NbCr2C2 [R-3m] / DFT-r2SCAN / B_0: 156 GPa
platinum gallium silicide (PtGaSi2) [Cmcm] / DFT-r2SCAN / net spin moment: 0.00 Bohr magnetons per atom
molybdenum selenide (MoSe4) [P-1] / r2SCAN+rVV10 / V/N: 24.3 Å^3/atom
Zn2GaO6N [Ima2] / r2SCAN+rVV10 / calculated E_gap: 2.75 eV
cobalt manganese oxide (CoMn2O5) [Cc] / r2SCAN+U / max. atomic moment: 2.58 Bohr magnetons / saturation magnetization: 0.43 T / energetic preference for ferromagnetism over the lowest-lying alternative ordering: -43 meV per magnetic atom
YMg2O2(PO4) [P-1] / r2SCAN+rVV10 / calculated minimum direct energy gap: 4.62 eV
Mg7Be2C9N18 [P-3], non-spin-polarized / r2SCAN+rVV10 / heat of formation: -0.69 eV/atom
strontium iridium oxide (SrIrO3) [Cmcm] / DFT-r2SCAN / density: 8.86 g/cm3 / cohesive energy per atom: 5.33 eV/atom / D(E_F): 0.275 per eV per atom
PtOF2 [Cmc21] / r2SCAN+rVV10 / heat of formation: -1.16 eV/atom
iridium tantalum niobium oxide (IrTaNbO7) [Pna21] / r2SCAN+rVV10 / V/N: 11.5 Å^3/atom
SrO2 [C2/c], (10-1) surface / DFT-r2SCAN / ionisation energy: 4.80 eV
technetium zinc silicide (Tc2ZnSi3) [P4mm] / the RPA on the bulk modulus (on r2SCAN's orbitals) / RPA bulk modulus: 202 GPa
Pd3Hg5Te [P-4m2] / r2SCAN+rVV10 / B_0: 87 GPa
BiTeF [P3m1] / r2SCAN+rVV10 / net spin moment: 0.00 Bohr magnetons per atom
YMnScGaO6 [P31m] / DFT-r2SCAN (remark: the magnetic order is undecided) / max. atomic moment: 3.16 Bohr magnetons / saturation magnetization: 0.13 T / energetic preference for ferromagnetism over the lowest-lying alternative ordering: -79 meV per magnetic atom
CaIr5 [P6/mmm] / DFT-r2SCAN / net spin moment: 0.08 Bohr magnetons per atom
Ru3Fe3La2CaGe6 [I-4m2] / DFT-r2SCAN / max. atomic moment: 2.80 Bohr magnetons / saturation magnetization: 0.00 T / modulus of the electron spin polarization P(E_F): 0.00 % / energetic preference for ferromagnetism over the lowest-lying alternative ordering: -67 meV per magnetic atom
Ru3Au5 [P-3m1] / DFT-r2SCAN / net spin moment: 0.00 Bohr magnetons per atom
Ba-Ti-Cu compound BaTi4Cu2 [P63/mmc] / DFT-r2SCAN / max. atomic moment: 0.96 Bohr magnetons / saturation magnetization: 0.00 T / modulus of the electron spin polarization P(E_F): 0.00 %
strontium molybdenum oxide (SrMo2O6) [P-1] / DFT-r2SCAN / density: 5.18 g/cm3 / ΔE vs. competing phases: 37 meV atom⁻¹ / cohesive energy per atom: 5.86 eV/atom / D(E_F): 0.06 per eV per atom
AlGe2N3 [Pca21] / DFT-r2SCAN / V/N: 12.6 Å^3/atom
Ti2GaSbO8 [P2/c], (211)-oriented surface / DFT-r2SCAN / surface energy γ: 1.23 J m-2
TaHf2Ba2TlO9 [P-3m1] / DFT-r2SCAN / shear modulus μ: 106 GPa / Young's modulus: 266 GPa
thallium cadmium gold sulfide (TlCd2AuS4) [I4/m] / r2SCANh / V/N: 23.8 Å^3/atom
LiCu5V2O8 [P-42m], (001) surface / r2SCAN+U+rVV10 / surface energy γ: 0.87 J m-2
C2SO4F4 [P21/c], (10-1)-oriented surface / r2SCAN+rVV10 / surface energy γ: 0.13 J m-2
zinc ruthenium fluoride (ZnRuF7) [C2221] / r2SCAN+rVV10 / heat of formation: -2.18 eV/atom
cobalt indium iridium sulfide (CoInIrS4) [P21/m] / r2SCAN+rVV10 / heat of formation: -0.56 eV/atom
Mg-Fe-Ir-Al compound MgFe2Ir4Al [P4/mmm] / DFT-r2SCAN / B_0: 232 GPa
barium nickel palladium oxide (Ba2Ni2PdO5) [I-4m2] / DFT-HSE06 / calculated E_gap: 2.43 eV
calcium iron oxide (CaFe2O4) [P21] / DFT-HSE06 / net spin moment: 0.00 Bohr magnetons per atom
manganese nickel silicide (Mn5NiSi6) [P21] / DFT-r2SCAN / shear modulus μ: 110 GPa / Young's modulus: 275 GPa